First-principles data

BaCaMg4P4 [Cmme] | hybrid DFT (HSE06) | formation energy: -0.93 eV/atom
Mn3Co2Ni7 [Pmmm], under 12 GPa | DFT-PBEsol | volume: 10.1 Å³/atom
In2Ga2SSe3 [Pm], biaxial ε∥ = -3.6%, (001) plane | HSE06+D3 | mean electron effective mass: 0.28 m_e
PdPbI6 [R-3m] | DFT-PBEsol (remark: doubtful: the average over energy may be far from the value at the Fermi level itself, and can even change the other way) | density of states within about 0.2 eV of the Fermi level: 0.431 states/eV per atom